DD-r2SCAN run on monoclinic HfO2 in P21/c, monoclinic, C_O-H_i associate, O site surrounded by 4 Hf atoms averaging 2.20 Å away, m_tot(q = 0) = 1 μB, m_tot(q = -1) = 0 μB, q = 0 not in its ground-state configuration (remark: one charge is never the lowest (negative U); such values missed their lab check) finished: vertical emission energy for radiative capture of an electron by the defect in charge state 0 = 2.34 eV, vertical optical transition energy for electron ionization at q = -1 = 4.52 eV